Simulation summary

At the LAK on r²SCAN geometries level, InAs (F-43m) at a substitutional C doping level of 6.6×10²⁰ cm⁻³ (As-site dopant fraction x = 3.7%) (non-SOC calculation, ordered array of charge-neutral dopants, undoped r2SCAN+rVV10 cell parameters) (remark: not checked against measurements) shows a dopant scattering potential for holes (rms matrix element times cell volume, between states 0.60 Å⁻¹ apart and 0.28 eV from the band edge) of 4 eV Å³.

According to ωB97X-D3(BJ), the exit-channel complex of the gas-phase CoCl₂ + Al(CH₃)₃ → Co(CH₃)Cl + Al(CH₃)₂Cl ligand exchange (spin-3/2 state) has a Co-Cl distance (bond that the reaction breaks) of 2.32 Å, a Co-Cl Mayer bond order (bond that the reaction breaks) of 0.55, a Al-C distance (bond that the reaction breaks) of 4.95 Å, a Al-C Mayer bond order (bond that the reaction breaks) of 0.00, a Co-C distance (bond that the reaction forms) of 1.95 Å and a Co-C Mayer bond order (bond that the reaction forms) of 1.09.

At the LAK with a full core hole on r²SCAN geometries level, an O atom (neighbours In at 2.13 Å (which has 5 O), In at 2.15 Å (6 O), In at 2.19 Å (5 O), Zn at 2.24 Å (4 O)) in amorphous indium gallium zinc oxide with an atomic ratio of In:Ga:Zn = 10:1:1 (quenched, defect-free, sample ID 2, 1 eV broadening applied, energy calibrant: measured ZnO peak) (remark: such values missed their lab check; a learned potential made the glass) shows an onset of the O K-edge absorption (where the cross-section reaches 0.25 Mb) of 531.57 eV, a centroid of the O K-edge absorption (over 528 to 548 eV) of 538.20 eV, a peak energy of the O K-edge absorption (1st of 3 peaks) of 533.8 eV, a peak energy of the O K-edge absorption (2nd of 3 peaks) of 537.4 eV and a peak energy of the O K-edge absorption (3rd of 3 peaks) of 543.3 eV.

At the LDA level, tetragonal (P42/nmc) HfO2 with Ti on 6.25% of the cation sites (clamped to the polar phase's (111) plane at +3% biaxial strain, in its own lowest orientation, one quasi-random Hf30Ti2O64 cell) (remark: not checked against measurements; the tetragonal cell is distorted, and is tetragonal only on average) shows a shortest edge of the pseudocubic cell of 5.017 Å, a middle edge of the pseudocubic cell of 5.046 Å and a longest edge of the pseudocubic cell of 5.170 Å.

At the r²SCAN with semicore states level, an In atom (bonded to 6 O at 2.10 to 2.28 Å) in amorphous indium gallium zinc oxide with an atomic ratio of In:Ga:Zn = 4:1:1 (sample 4, generated by quenching, no defect introduced) (remark: such values missed their lab check, which had only other elements; a learned potential made the glass) shows a quadrupole coupling C_Q of ¹¹⁵In of -218 MHz.

At the HSE06 level, interstitial H near the interface of Hf0.5Zr0.5O2/SiO2 on Si(001) (1.6 Å into the amorphous SiO2 from interface 1, the upper (001) face of Si against SiO2, bonded to 1 Si at charge +1, bonded to 1 Si at charge -1) (remark: one site in one model) shows a net spin moment (charge state 0) of 1 μB, an intrinsic atomic orbital (IAO) charge of the H atom (charge state 0) of 0.01 e and a largest Hirshfeld spin of one atom, on H (charge state 0) of 0.74 μB.

At the a collision-limit estimate on ωB97M(2)//PBE0-D3(BJ) level, the gas-phase reaction Se(iBu)Cl → SeCl + iBu (remark: not checked against measurements) shows a log10 of an upper bound on the high-pressure rate constant in s⁻¹ (200 °C) of -10.8, a log10 of an upper bound on the high-pressure rate constant in s⁻¹ (300 °C) of -5.6 and a log10 of an upper bound on the high-pressure rate constant in s⁻¹ (400 °C) of -1.9.

According to r²SCAN with spin–orbit coupling + Boltzmann transport with a constant mean free path, marcasite-type cobalt diantimonide (at the r2SCAN equilibrium geometry, lattice constants ordered c < a < b) (remark: the same calculation in r2SCAN missed its lab check; a component's sign depends on the scattering that is assumed; so anisotropic that a polycrystal's value can lie far from the mean) has an ordinary weak-field Hall coefficient at 295 K (negative if electron-like) (field along a) of 0.834 ×10⁻¹⁰ m³/C, an ordinary weak-field Hall coefficient at 295 K (negative if electron-like) (field along b) of 0.916 ×10⁻¹⁰ m³/C, an ordinary weak-field Hall coefficient at 295 K (negative if electron-like) (field along c) of 21.6 ×10⁻¹⁰ m³/C and an ordinary weak-field Hall coefficient at 295 K (negative if electron-like) (averaged over directions) of 7.80 ×10⁻¹⁰ m³/C.

According to scalar-relativistic ωB97M-V, the La–Ir pair (neutral atoms, isolated) (lowest-energy state found, with respect to the isolated atoms) (remark: not checked against measurements; lacks spin-orbit coupling, which matters here) has an interaction energy (1.8 Å apart) of -1.366 eV and an interaction energy (2 Å apart) of -5.229 eV.

At the HSE06 on r²SCAN geometries level, a Ga atom (neighbours O at 1.81, 1.84 and 1.89 Å; nearest metal In at 2.95 Å; 1.78 Å from the defect) with the most spin in its sphere at an O vacancy (charge +1; the missing O was bonded to 3 In and 1 Ga; nearest metals Ga at 1.8 Å, In at 2.3 Å, In at 2.4 Å, In at 3.2 Å and In at 3.7 Å) in amorphous In-Ga-O with In:Ga = 3:1 (remark: not checked against measurements; a learned potential made the glass; it may ionize in a larger cell; this method's Ga and In couplings were 30 to 70% too small in two measured radicals; the isotropic part lacks core polarization; this form is never the stable one in HSE06) shows an isotropic ⁶⁹Ga hyperfine coupling of 1477 MHz, a principal ⁶⁹Ga hyperfine value (smallest in size) of 1422 MHz, a principal ⁶⁹Ga hyperfine value (middle in size) of 1424 MHz and a principal ⁶⁹Ga hyperfine value (largest in size) of 1586 MHz.

At the r²SCAN molecular dynamics level, the recoil ejection of Mg from the surface of pristine MgO(100) (1.41 nm² slab at 0 K, Mg launched at 12.64 eV along the outward normal from 0.04 Å below the top atom, 5 bonds to substrate O, single run) shows a gain in potential energy (at 5.45 fs) of 0.93 eV, a gain in potential energy (at 11.26 fs) of 2.93 eV, a gain in potential energy (at 16.7 fs) of 4.93 eV, a gain in potential energy (at 24.54 fs) of 7.33 eV, a gain in potential energy (at 34.73 fs) of 9.25 eV and a gain in potential energy (at 45.5 fs) of 10.25 eV.

At the ωB97M-V/SMD//B3LYP-D4 level, the aqueous cleavage of the Si-H bond of Si-H on the dimer of a nine-atom cage cut from Si(100) and capped with H (a cluster model of silicon) by HF (explicit solvation by 3 extra waters, 1 molar etchant, direct channel, not via an adduct) (remark: this method missed its lab check; the change with temperature is unreliable) shows a Gibbs energy barrier at 80 °C (largest rise from the reactants or any minimum reached first) of 131.2 kJ/mol and a log10 of the Eyring rate per bond in s⁻¹ (80 °C, 1 mol/L of etchant) of -6.5.

According to r²SCAN+rVV10, wurtzite AlN with Mg on 8.33% of the cation sites and Ti on 8.33% of the cation sites (stress-free, one quasi-random Al40Mg4Ti4N48 cell) has an effective coordination number of Al of 4.0, a mean bond length of Al of 1.891 Å, an effective coordination number of Mg of 4.0, a mean bond length of Mg of 2.043 Å, an effective coordination number of Ti of 3.9 and a mean bond length of Ti of 1.923 Å.

At the r²SCAN-D4/SMD//B3LYP-D4 level, Si-Br hydrolysis (aq., NH₃-assisted, Si(SiH₃)₃-Br cluster for post-halogen-etch Si) (explicit solvation by 3 extra waters, 1 molar etchant, direct channel, not via an adduct) (remark: this method missed its lab check; no saddle was found, so a constrained structure stands in for it) shows a Gibbs energy of the transition state relative to the separated reactants (Si-O forms, Si-Br breaks and H transfer, 25 °C) of 31.3 kJ/mol.

At the r2SCAN level, an O atom (bonded to 1 In and 2 Ga; 3.92 Å from the defect) at an O vacancy (charge +2; the missing O was bonded to 3 Ga; nearest metals Ga at 2.0 Å, Ga at 2.1 Å, Ga at 2.2 Å, Ga at 2.9 Å and Ga at 3.5 Å) in amorphous indium gallium zinc oxide with an atomic ratio of In:Ga:Zn = 1:4:1 (remark: such values missed their lab check; a learned potential made the glass; includes a lasting rearrangement of the glass) shows a quadrupole coupling C_Q of ¹⁷O of 4.88 MHz and a field-gradient asymmetry η of 0.49.

At the ωB97X-D3(BJ) level, gaseous Zn(CF3)⁺ (singlet, cation of: (trifluoromethyl)zinc) shows a zero-point energy of 0.372 eV, a lowest harmonic wavenumber of 204 cm-1 and a highest harmonic wavenumber of 1278 cm-1.

At the r²SCAN+rVV10 level, the etch step CF4(g) → CF3 (on 1 O) + F (on 1 Ti) (CF4 breaking its C-F bond) on adsorbate-free anatase TiO₂(101) (in-plane supercell area: 1.16 nm2) (remark: not checked against measurements) shows an adsorption energy before reaction (negative if bound) of -0.32 eV and a reaction energy (from the separated reactants to the product) of -1.37 eV.

According to r²SCAN + a Boltzmann size-effect model, cubic zirconium nitride ((110) single crystal, in-plane transport perpendicular to [11̄0], fully diffuse surface scattering (p = 0)) (remark: not checked against measurements; its bulk resistivity comes from a calculation that missed its lab check; the phonons aren't converged) has a thin-film resistivity at 295 K (5 nm thick) of 19.7 μΩ cm, a thin-film resistivity at 295 K (10 nm thick) of 16.8 μΩ cm and a thin-film resistivity at 295 K (20 nm thick) of 15.4 μΩ cm.

At the transition-state theory on rev-vdW-DF2//r²SCAN+rVV10 level, the reaction N-H* + SiHCl3 → N-SiHCl2* + HCl on a-Si₃N₄ with an areal density of 4.3 per nm² for NH₂ and 4.3 per nm² for NH (supercell area 1.16 nm², p_gas = 10 Pa) (remark: this method missed its lab check on sticking probabilities; includes a surface proton's move; its edge-sharing tetrahedra may be unusually reactive; one patch of a glass that a learned potential made; the adsorbed by-product has given its proton to another atom; the slab has a lower form) shows a log10 of the net rate per site in s⁻¹, ignoring competing reactions (150 °C) of 2.7, a log10 of the net rate per site in s⁻¹, ignoring competing reactions (250 °C) of 2.0, a log10 of the net rate per site in s⁻¹, ignoring competing reactions (350 °C) of 1.5 and a log10 of the net rate per site in s⁻¹, ignoring competing reactions (450 °C) of 1.1.

At the LC-ωPBE level, a Ga DB (As_2O back-bonded) near Al₂O₃/GaAs(001) with Ga termination (0.8 Å into the GaAs from interface 1, the upper cation-terminated (001) face of GaAs against Al2O3, total charge 0, reaction: Ga• + H2O → Ga-OH + H) (remark: one path at one site in one model; the released atom ends up bonded, not free; an end point may not be fully relaxed; the products have a lower arrangement; not checked against measurements) shows a reaction energy (final less initial state) of 0.56 eV.

According to r2SCAN, the twin boundary on the (213) plane in C11b MoSi₂ has a radius of the largest interstitial hole, to the nearest nucleus of 1.91 Å.

At the ωB97M-V/SMD//B3LYP-D4 level, the Si-N cleavage reaction in silicon nitride wet etching by aqueous HF₂⁻ (model cluster Si(NH₂)₃-NHSi(NH₂)₃) (associative pathway, 3 additional explicit waters, etchant concentration 1 mol/L) (remark: this method missed its lab check) shows a Gibbs energy of the fourth transition state relative to the separated reactants (Si-N breaks, 25 °C) of 9.9 kJ/mol and a Gibbs energy of the product complex relative to the separated reactants (25 °C) of -50.3 kJ/mol.

According to r2SCAN, Sc on Al's site at the antiphase boundary on (110) in RuAl (ruthenium aluminide) [Pm3̄m] (1/2[11̄1] shift, after a sideways translation away from the ideal geometry) has a Bader charge of Sc (on the site nearest the fault plane) of 1.47 e, a distance from Sc to its nearest atom (on the site nearest the fault plane) of 2.608 Å, a Bader charge of Sc (far from the fault) of 1.51 e, a distance from Sc to its nearest atom (far from the fault) of 2.653 Å and a relaxation volume (far from the fault) of 6.2 Å³.

At the r2SCAN level, interstitial C in alpha-quartz silica [P3₂21] (charge state -2) shows a Bader charge of O (one atom 0.7 Å from the defect's centre) of -1.34 e, a Bader charge of Si (mean over 2 atoms 2.2 Å from the defect's centre, the lower in value of 2 sorts there) of 3.07 e, a Bader charge of Si (one atom 2.2 Å from the defect's centre, the higher in value of 2 sorts there) of 3.24 e, a Bader charge of O (one atom 2.7 Å from the defect's centre) of -1.62 e, a Bader charge of O (mean over 2 atoms 2.8 Å from the defect's centre) of -1.62 e and a Bader charge of O (mean over 2 atoms 3.0 Å from the defect's centre) of -1.61 e.